## InZnGa6 [P4/mmm]
WC results
remark: doubtful: it includes the strain energy of another functional's geometry
formation enthalpy: 0.05 eV per atom

## CsInBr3 [Imm2]
SevenNet-0 (machine-learned potential) results
formation enthalpy: -1.37 eV per atom